Calculated properties

Formula & System & Method & Remark & C 1s BE (vs. E$_{vac}$ of the adsorbate-free surface, one-point calibration to experiment) [eV] \\
\hline
clean (1-102) face of Al$_2$O$_3$ in the alpha phase & C atom (bonded to H and 2 C; one of 5 alike) of intact adsorbed aniline, adsorbate coverage of 0.82 per nm² & r2SCAN ΔSCF on r2SCAN+rVV10 geometries & - & 290.24 \\
(101)-oriented α-cristobalite SiO$_2$ with a single-silanol surface concentration of 4.9 × 10¹⁴ cm⁻² & C atom (in C4H12NOSi; bonded to 3 H and C; one of 3 alike) of the adsorbed product of the step O-SiH2(NHtBu)* + OH → O-SiH(NHtBu)(OH)* + H (earlier: SiH2(NHtBu)2 binds at O-H and loses NHtBu as tBuNH2), adsorbate coverage of 0.61 per nm² & PBEsol ΔSCF on r2SCAN+rVV10 geometries & its lab check passed, but had no case like this; the product may have lower forms & 290.28 \\